MgZnO2 (Pmc21) with Si on 3.12% of the Zn sites (6.6×10²⁰ cm⁻³), ordered alloy, periodic array of neutral dopants, at the undoped r2SCAN lattice, no spin-orbit coupling by r2SCAN meta-GGA (remark: not checked against measurements) -> shift of the valence band edge on doping (aligned at the host's cores) 0.013 eV, spectral weight kept by the valence band edge 89 %, share of the valence band edge on Si 0.0 %, shift of the conduction band edge on doping (aligned at the host's cores) -0.088 eV, spectral weight kept by the conduction band edge 98 %, share of the conduction band edge on Si 0.7 %
F-43m phase of GaP with Se-for-P substitution at 6.25% of the P positions (doping level 1.5×10²¹ cm⁻³), periodic array of neutral dopants, at the undoped r2SCAN lattice, no spin-orbit coupling by TASK on r²SCAN geometries (remark: not checked against measurements) -> shift of the valence band edge on doping (aligned at the host's cores) -0.124 eV, spectral weight kept by the valence band edge 98 %, share of the valence band edge on Se 3.6 %, shift of the conduction band edge on doping (aligned at the host's cores) -0.156 eV, spectral weight kept by the conduction band edge 84 %, share of the conduction band edge on Se 4.9 %
AlN (P63mc) at a doping level of 3.0×10²¹ cm⁻³ (6.25% substitution of N by O), periodic array of neutral dopants, at the undoped r2SCAN lattice, no spin-orbit coupling by TASK on r²SCAN geometries (remark: not checked against measurements; its carriers are neither clearly free nor bound) -> shift of the valence band edge on doping (aligned at the host's cores) -0.149 eV, spectral weight kept by the valence band edge 96 %, share of the valence band edge on O 1.4 %
InN (P63mc) with C on 1.39% of the In sites (4.5×10²⁰ cm⁻³), periodic array of neutral dopants, at the undoped r2SCAN lattice, site symmetry m, no spin-orbit coupling by TASK on r²SCAN geometries (remark: not checked against measurements) -> shift of the valence band edge on doping (aligned at the host's cores) -0.029 eV, spectral weight kept by the valence band edge 84 %, share of the valence band edge on C 0.0 %, shift of the conduction band edge on doping (aligned at the host's cores) -0.041 eV, spectral weight kept by the conduction band edge 86 %, share of the conduction band edge on C 0.3 %
WS2 (2H polytype, P63/mmc) containing 3.7×10²⁰ F atoms per cm³ on 1% of its S lattice sites, bulk layered crystal, periodic array of neutral dopants, at the undoped r2SCAN+rVV10 lattice, site symmetry m, no spin-orbit coupling by r²SCAN on r²SCAN+rVV10 geometries (remark: not checked against measurements; another form is close in energy, and other methods may prefer it) -> shift of the valence band edge on doping (aligned at the host's cores) -0.005 eV, spectral weight kept by the valence band edge 99 %, share of the valence band edge on F 0.1 %, spin splitting of the valence band edge (minority minus majority) 0.008 eV
SiGe (F-43m) with Zn on 3.12% of the Si sites (7.3×10²⁰ cm⁻³), ordered alloy, periodic array of neutral dopants, at the undoped r2SCAN lattice, no spin-orbit coupling by TASK on r²SCAN geometries (remark: not checked against measurements) -> shift of the valence band edge on doping (aligned at the host's cores) 0.280 eV, spectral weight kept by the valence band edge 84 %, share of the valence band edge on Zn 5.8 %, shift of the conduction band edge on doping (aligned at the host's cores) 0.091 eV, spectral weight kept by the conduction band edge 98 %, share of the conduction band edge on Zn 0.6 %
La_Sr-doped cubic SrTiO3 (Pm-3m) at 6.25% Sr-site occupancy (1.0×10^21 cm^-3), periodic array of neutral dopants, at the undoped r2SCAN lattice, no spin-orbit coupling by r2SCAN meta-GGA (remark: not checked against measurements; forms that distort the whole host were lower) -> shift of the valence band edge on doping (aligned at the host's cores) -0.058 eV, spectral weight kept by the valence band edge 99 %, share of the valence band edge on La 0.3 %, shift of the conduction band edge on doping (aligned at the host's cores) 0.058 eV, spectral weight kept by the conduction band edge 100 %, share of the conduction band edge on La 0.2 %
Zn-doped InSb (F-43m, 9.0×10²⁰ cm⁻³, 6.25% of In sites substituted), periodic array of neutral dopants, at the undoped r2SCAN+rVV10 lattice, no spin-orbit coupling by LAK on r²SCAN geometries (remark: not checked against measurements) -> shift of the valence band edge on doping (aligned at the host's cores) 0.087 eV, spectral weight kept by the valence band edge 99 %, share of the valence band edge on Zn 1.6 %, shift of the conduction band edge on doping (aligned at the host's cores) 0.074 eV, spectral weight kept by the conduction band edge 100 %, share of the conduction band edge on Zn 2.4 %
4H-SiC (space group P6₃mc) with 1.56% of the Si atoms replaced by Pb (7.6×10²⁰ cm⁻³), periodic array of neutral dopants, site beside 4 C (hexagonal), at the undoped r2SCAN lattice, site symmetry 3m, no spin-orbit coupling by r2SCAN meta-GGA (remark: not checked against measurements; another form is close in energy, and other methods may prefer it) -> shift of the valence band edge on doping (aligned at the host's cores) 0.028 eV, spectral weight kept by the valence band edge 90 %, share of the valence band edge on Pb 2.7 %, shift of the conduction band edge on doping (aligned at the host's cores) 0.015 eV, spectral weight kept by the conduction band edge 92 %, share of the conduction band edge on Pb 1.0 %
InGaZnO4 (R3m) with H on 1% of the O sites (4.9×10²⁰ cm⁻³), crystal with Ga and Zn in separate layers, periodic array of neutral dopants, site beside 1 Ga and 3 Zn, at the undoped r2SCAN lattice, no spin-orbit coupling by r2SCAN meta-GGA (remark: not checked against measurements) -> shift of the valence band edge on doping (aligned at the host's cores) -0.026 eV, spectral weight kept by the valence band edge 88 %, share of the valence band edge on H 0.0 %, shift of the conduction band edge on doping (aligned at the host's cores) 0.062 eV, spectral weight kept by the conduction band edge 96 %, share of the conduction band edge on H 0.9 %
α-Ga2O3 (R-3c) with 1.04 % of the O atoms substituted by F, i.e. 6.5×10²⁰ F per cm³, periodic array of neutral dopants, at the undoped r2SCAN lattice, no spin-orbit coupling by TASK on r²SCAN geometries (remark: not checked against measurements) -> shift of the valence band edge on doping (aligned at the host's cores) -0.019 eV, spectral weight kept by the valence band edge 97 %, share of the valence band edge on F 0.0 %, shift of the conduction band edge on doping (aligned at the host's cores) -0.063 eV, spectral weight kept by the conduction band edge 99 %, share of the conduction band edge on F 0.3 %
F-43m phase of BP with C-for-B substitution at 3.12% of the B positions (doping level 1.3×10²¹ cm⁻³), periodic array of neutral dopants, at the undoped r2SCAN lattice, no spin-orbit coupling by TASK on r²SCAN geometries (remark: not checked against measurements) -> shift of the valence band edge on doping (aligned at the host's cores) -0.086 eV, spectral weight kept by the valence band edge 99 %, share of the valence band edge on C 1.2 %, shift of the conduction band edge on doping (aligned at the host's cores) -0.142 eV, spectral weight kept by the conduction band edge 93 %, share of the conduction band edge on C 4.2 %
anatase-phase TiO2 (space group I41/amd) with 1.56% of the O atoms replaced by Cl (9.1×10²⁰ cm⁻³), periodic array of neutral dopants, at the undoped r2SCAN lattice, site symmetry m, no spin-orbit coupling by LAK on r²SCAN geometries (remark: not checked against measurements; another form is close in energy, and other methods may prefer it) -> shift of the valence band edge on doping (aligned at the host's cores) -0.054 eV, spectral weight kept by the valence band edge 91 %, share of the valence band edge on Cl 0.7 %, shift of the conduction band edge on doping (aligned at the host's cores) 0.048 eV, spectral weight kept by the conduction band edge 94 %, share of the conduction band edge on Cl 0.1 %
Tl-doped GaAs (F-43m, 6.9×10²⁰ cm⁻³, 3.12% of Ga sites substituted), periodic array of neutral dopants, at the undoped r2SCAN lattice, no spin-orbit coupling by LAK on r²SCAN geometries (remark: not checked against measurements) -> shift of the valence band edge on doping (aligned at the host's cores) 0.039 eV, spectral weight kept by the valence band edge 97 %, share of the valence band edge on Tl 1.8 %, shift of the conduction band edge on doping (aligned at the host's cores) -0.015 eV, spectral weight kept by the conduction band edge 100 %, share of the conduction band edge on Tl 2.6 %
heavily H-doped In2O3 (Ia-3) with 1.04% substitution on the O sublattice (4.8×10²⁰ cm⁻³), periodic array of neutral dopants, at the undoped r2SCAN lattice, no spin-orbit coupling by LAK on r²SCAN geometries (remark: not checked against measurements) -> shift of the valence band edge on doping (aligned at the host's cores) -0.011 eV, spectral weight kept by the valence band edge 97 %, share of the valence band edge on H 0.0 %, shift of the conduction band edge on doping (aligned at the host's cores) 0.098 eV, spectral weight kept by the conduction band edge 96 %, share of the conduction band edge on H 1.2 %
Se-doped Ge (Fd-3m, 3.12 at.% substitutional Se, 1.4×10²¹ cm⁻³), periodic array of neutral dopants, at the undoped r2SCAN lattice, no spin-orbit coupling, conduction band edge taken at L by LAK on r²SCAN geometries (remark: not checked against measurements; its carriers are neither clearly free nor bound) -> shift of the valence band edge on doping (aligned at the host's cores) -0.194 eV, spectral weight kept by the valence band edge 93 %, share of the valence band edge on Se 3.4 %
Sb-doped InAs (F-43m, 2.8×10²⁰ cm⁻³, 1.56% of As sites substituted), periodic array of neutral dopants, at the undoped r2SCAN+rVV10 lattice, no spin-orbit coupling by TASK on r²SCAN geometries (remark: not checked against measurements) -> shift of the valence band edge on doping (aligned at the host's cores) 0.021 eV, spectral weight kept by the valence band edge 99 %, share of the valence band edge on Sb 3.4 %, shift of the conduction band edge on doping (aligned at the host's cores) 0.021 eV, spectral weight kept by the conduction band edge 99 %, share of the conduction band edge on Sb 0.6 %
β-Ga2O3 (C2/m) with Re on 8.33% of the Ga sites (3.2×10²¹ cm⁻³), periodic array of neutral dopants, site beside 6 O, at the undoped r2SCAN lattice, no spin-orbit coupling by TASK on r²SCAN geometries (remark: not checked against measurements) -> shift of the valence band edge on doping (aligned at the host's cores) -0.090 eV, spectral weight kept by the valence band edge 97 %, share of the valence band edge on Re 0.3 %, spin splitting of the valence band edge (minority minus majority) 0.037 eV
substitutionally doped 2H-MoSe2 (P63/mmc, Sb on Se, site fraction 6.25%, N_Sb = 2.0×10²¹ cm⁻³), bulk layered crystal, periodic array of neutral dopants, at the undoped r2SCAN+rVV10 lattice, no spin-orbit coupling by TASK on r²SCAN+rVV10 geometries (remark: not checked against measurements) -> shift of the valence band edge on doping (aligned at the host's cores) 0.148 eV, spectral weight kept by the valence band edge 94 %, share of the valence band edge on Sb 6.3 %, spin splitting of the valence band edge (minority minus majority) 0.063 eV, shift of the conduction band edge on doping (aligned at the host's cores) 0.026 eV, spectral weight kept by the conduction band edge 94 %
F-43m phase of AlSb with Cd-for-Al substitution at 6.25% of the Al positions (doping level 1.1×10²¹ cm⁻³), periodic array of neutral dopants, at the undoped r2SCAN+rVV10 lattice, no spin-orbit coupling by TASK on r²SCAN geometries (remark: not checked against measurements) -> shift of the valence band edge on doping (aligned at the host's cores) 0.184 eV, spectral weight kept by the valence band edge 89 %, share of the valence band edge on Cd 3.6 %, shift of the conduction band edge on doping (aligned at the host's cores) 0.094 eV, spectral weight kept by the conduction band edge 97 %, share of the conduction band edge on Cd 2.3 %
heavily B-doped In2O3 (Ia-3) with 3.12% substitution on the In sublattice (9.5×10²⁰ cm⁻³), periodic array of neutral dopants, site beside 6 O, at the undoped r2SCAN lattice, site symmetry 1, no spin-orbit coupling by TASK on r²SCAN geometries (remark: not checked against measurements; another form is close in energy, and other methods may prefer it) -> shift of the valence band edge on doping (aligned at the host's cores) 0.012 eV, spectral weight kept by the valence band edge 78 %, share of the valence band edge on B 0.0 %, shift of the conduction band edge on doping (aligned at the host's cores) 0.023 eV, spectral weight kept by the conduction band edge 94 %, share of the conduction band edge on B 0.3 %
InGaZnO4 (R3m) with Ge on 4% of the Ga sites (4.9×10²⁰ cm⁻³), crystal with Ga and Zn in separate layers, periodic array of neutral dopants, at the undoped r2SCAN lattice, no spin-orbit coupling by TASK on r²SCAN geometries (remark: not checked against measurements) -> shift of the valence band edge on doping (aligned at the host's cores) -0.022 eV, spectral weight kept by the valence band edge 97 %, share of the valence band edge on Ge 0.0 %, shift of the conduction band edge on doping (aligned at the host's cores) -0.084 eV, spectral weight kept by the conduction band edge 99 %, share of the conduction band edge on Ge 1.9 %
O-doped SiGe (F-43m, 7.3×10²⁰ cm⁻³, 3.12% of Si sites substituted), ordered alloy, periodic array of neutral dopants, at the undoped r2SCAN lattice, site symmetry 3m, no spin-orbit coupling by HSE06 on r²SCAN geometries (remark: not checked against measurements; another form is close in energy, and other methods may prefer it) -> shift of the valence band edge on doping (aligned at the host's cores) -0.106 eV, spectral weight kept by the valence band edge 84 %, share of the valence band edge on O 1.5 %, shift of the conduction band edge on doping (aligned at the host's cores) 0.105 eV, spectral weight kept by the conduction band edge 80 %, share of the conduction band edge on O 1.1 %
InGaZnO4 (space group R3m) with 1.56% S substitution on the O sublattice (7.7×10²⁰ cm⁻³), crystal with Ga and Zn in separate layers, periodic array of neutral dopants, site beside 1 Ga and 3 Zn, at the undoped r2SCAN lattice, site symmetry 3m, no spin-orbit coupling by r2SCAN meta-GGA (remark: not checked against measurements; another form is close in energy, and other methods may prefer it) -> shift of the valence band edge on doping (aligned at the host's cores) 0.205 eV, spectral weight kept by the valence band edge 50 %, share of the valence band edge on S 21 %, shift of the conduction band edge on doping (aligned at the host's cores) 0.052 eV, spectral weight kept by the conduction band edge 99 %, share of the conduction band edge on S 0.7 %
Be-doped ZnO (P63mc, 1.39% of Zn sites substituted, 5.9×10²⁰ cm⁻³), periodic array of neutral dopants, at the undoped r2SCAN lattice, no spin-orbit coupling by TASK on r²SCAN geometries (remark: not checked against measurements) -> shift of the valence band edge on doping (aligned at the host's cores) -0.026 eV, spectral weight kept by the valence band edge 97 %, share of the valence band edge on Be 0.0 %, shift of the conduction band edge on doping (aligned at the host's cores) 0.009 eV, spectral weight kept by the conduction band edge 100 %, share of the conduction band edge on Be 0.3 %
silicon (space group Fd-3m) substitutionally doped with vanadium to 7.7×10²⁰ atoms/cm³ (1.56 atomic percent), periodic array of neutral dopants, at the undoped r2SCAN lattice, no spin-orbit coupling by LAK on r²SCAN geometries (remark: not checked against measurements) -> shift of the valence band edge on doping (aligned at the host's cores) -0.109 eV, spectral weight kept by the valence band edge 88 %, share of the valence band edge on V 12 %, spin splitting of the valence band edge (minority minus majority) 0.070 eV
F-43m phase of BP with C-for-P substitution at 6.25% of the P positions (doping level 2.7×10²¹ cm⁻³), periodic array of neutral dopants, at the undoped r2SCAN lattice, no spin-orbit coupling by LAK on r²SCAN geometries (remark: not checked against measurements) -> shift of the valence band edge on doping (aligned at the host's cores) 0.197 eV, spectral weight kept by the valence band edge 98 %, share of the valence band edge on C 4.2 %, shift of the conduction band edge on doping (aligned at the host's cores) 0.205 eV, spectral weight kept by the conduction band edge 99 %, share of the conduction band edge on C 0.7 %
WS2 (2H polytype, P63/mmc) containing 7.7×10²⁰ Te atoms per cm³ on 2.08% of its S lattice sites, bulk layered crystal, periodic array of neutral dopants, at the undoped r2SCAN+rVV10 lattice, no spin-orbit coupling by r²SCAN on r²SCAN+rVV10 geometries (remark: not checked against measurements) -> shift of the valence band edge on doping (aligned at the host's cores) 0.007 eV, spectral weight kept by the valence band edge 99 %, share of the valence band edge on Te 0.6 %, shift of the conduction band edge on doping (aligned at the host's cores) -0.027 eV, spectral weight kept by the conduction band edge 98 %, share of the conduction band edge on Te 2.0 %
heavily Pb-doped In2O3 (Ia-3) with 3.12% substitution on the In sublattice (9.5×10²⁰ cm⁻³), periodic array of neutral dopants, site beside 6 O, at the undoped r2SCAN lattice, site symmetry 2, no spin-orbit coupling by LAK on r²SCAN geometries (remark: not checked against measurements; another form is close in energy, and other methods may prefer it; its carriers are neither clearly free nor bound) -> shift of the valence band edge on doping (aligned at the host's cores) -0.027 eV, spectral weight kept by the valence band edge 99 %, share of the valence band edge on Pb 0.1 %, spin splitting of the valence band edge (minority minus majority) 0.010 eV
substitutionally doped 2H-MoS2 (P63/mmc, Ti on Mo, site fraction 12.5%, N_Ti = 2.3×10²¹ cm⁻³), bulk layered crystal, periodic array of neutral dopants, at the undoped r2SCAN+rVV10 lattice, no spin-orbit coupling by r²SCAN on r²SCAN+rVV10 geometries (remark: not checked against measurements) -> shift of the valence band edge on doping (aligned at the host's cores) 0.433 eV, spectral weight kept by the valence band edge 79 %, share of the valence band edge on Ti 14 %, shift of the conduction band edge on doping (aligned at the host's cores) 0.147 eV, spectral weight kept by the conduction band edge 89 %, share of the conduction band edge on Ti 1.7 %
Si (Fd-3m) with Ti on 1.56% of the Si sites (7.7×10²⁰ cm⁻³), periodic array of neutral dopants, at the undoped r2SCAN lattice, no spin-orbit coupling by TASK on r²SCAN geometries (remark: not checked against measurements) -> shift of the valence band edge on doping (aligned at the host's cores) -0.108 eV, spectral weight kept by the valence band edge 91 %, share of the valence band edge on Ti 12 %, shift of the conduction band edge on doping (aligned at the host's cores) -0.130 eV, spectral weight kept by the conduction band edge 57 %, share of the conduction band edge on Ti 51 %
C-doped GaP (F-43m, 7.7×10²⁰ cm⁻³, 3.12% of Ga sites substituted), periodic array of neutral dopants, at the undoped r2SCAN lattice, no spin-orbit coupling by r2SCAN meta-GGA (remark: not checked against measurements) -> shift of the valence band edge on doping (aligned at the host's cores) -0.026 eV, spectral weight kept by the valence band edge 96 %, share of the valence band edge on C 0.4 %, shift of the conduction band edge on doping (aligned at the host's cores) -0.085 eV, spectral weight kept by the conduction band edge 52 %, share of the conduction band edge on C 5.7 %